monoclinic CaCN2 (P21/c, monoclinic); HSE06 hybrid DFT; calculated smallest direct gap 5.43 eV; calculated fundamental gap including spin–orbit effects 5.41 eV
rhombohedral Ir3Mg2Ge (R-3m, rhombohedral); r2SCAN meta-GGA; minimum Ir–Ge interatomic distance 2.47 Å; minimum Mg–Ir interatomic distance 2.87 Å